1. LiSr2BiSe (P63/mmc, no. 194): DD-r²SCANH with spin-orbit coupling excess of the least direct gap over the band gap by DD-r2SCANH 0.32 eV
2. Lu8Si4O19(O2) (P1): DD-r²SCANH with spin-orbit coupling excess of the least direct gap over the band gap by DD-r2SCANH 0.00 eV
3. In3AsSe6 (P-1, no. 2): DD-r²SCANH with spin-orbit coupling excess of the least direct gap over the band gap by DD-r2SCANH 0.51 eV
4. magnesium orthosilicate (Fd-3m, no. 227): DD-r²SCANH excess of the least direct gap over the band gap by DD-r2SCANH 0.03 eV
5. GaGeO2(AsO4) (C2, no. 5): DD-r²SCANH with spin-orbit coupling excess of the least direct gap over the band gap by DD-r2SCANH 0.04 eV
6. Ba4Al6O12(O2) (I-42m, no. 121): DD-r²SCANH with spin-orbit coupling excess of the least direct gap over the band gap by DD-r2SCANH 0.04 eV
7. ordered Mg0.5Hg0.25Zn0.25Se (I-42m, no. 121): DD-r²SCANH with spin-orbit coupling excess of the least direct gap over the band gap by DD-r2SCANH 0.00 eV
8. La2ZnO4 (P42/ncm, no. 138): DD-r²SCANH with spin-orbit coupling excess of the least direct gap over the band gap by DD-r2SCANH 0.00 eV
9. BeGaBr3 (P21/c, no. 14): DD-r²SCANH with spin-orbit coupling excess of the least direct gap over the band gap by DD-r2SCANH 0.00 eV
10. CuC2N3 (Cmcm): DD-r²SCANH with spin-orbit coupling excess of the least direct gap over the band gap by DD-r2SCANH 0.16 eV
11. tungsten trioxide (Amm2, no. 38): DD-r²SCANH with spin-orbit coupling excess of the least direct gap over the band gap by DD-r2SCANH 1.14 eV
12. CdSnSe2 (Pnma, no. 62): DD-r²SCANH with spin-orbit coupling excess of the least direct gap over the band gap by DD-r2SCANH 0.03 eV
13. ordered Hg0.25Cd0.75In1.25Ga0.75S4 (R3m, no. 160): DD-r²SCANH with spin-orbit coupling excess of the least direct gap over the band gap by DD-r2SCANH 0.03 eV
14. Ac2O2(CN2) (Cmce): DD-r²SCANH with spin-orbit coupling excess of the least direct gap over the band gap by DD-r2SCANH 0.00 eV
15. MgHfGe3O9 (R-3, no. 148): DD-r²SCANH with spin-orbit coupling excess of the least direct gap over the band gap by DD-r2SCANH 0.11 eV
16. Ti2Ta2O9 (C2/c, no. 15): DD-r²SCANH with spin-orbit coupling excess of the least direct gap over the band gap by DD-r2SCANH 0.00 eV
17. brannerite-type zinc metavanadate: DD-r²SCANH with spin-orbit coupling excess of the least direct gap over the band gap by DD-r2SCANH 0.03 eV
18. CuGaW2O8 (C2/c): DD-r²SCANH with spin-orbit coupling excess of the least direct gap over the band gap by DD-r2SCANH 0.06 eV
19. K3TlSnO2F4 (Aea2, no. 41): DD-r²SCANH with spin-orbit coupling excess of the least direct gap over the band gap by DD-r2SCANH 0.47 eV
20. SrGeTe2 (R-3m, no. 166): DD-r²SCANH with spin-orbit coupling excess of the least direct gap over the band gap by DD-r2SCANH 0.04 eV
21. KCuHfSe3 (P21/m, no. 11): DD-r²SCANH with spin-orbit coupling excess of the least direct gap over the band gap by DD-r2SCANH 0.03 eV
22. CsThSnP3 (Cmcm): DD-r²SCANH with spin-orbit coupling excess of the least direct gap over the band gap by DD-r2SCANH 0.00 eV
23. Y3BeBS7 (P63, no. 173): DD-r²SCANH with spin-orbit coupling excess of the least direct gap over the band gap by DD-r2SCANH 0.05 eV
24. CuBe2P2N5 (Cmc21, no. 36): DD-r²SCANH with spin-orbit coupling excess of the least direct gap over the band gap by DD-r2SCANH 0.26 eV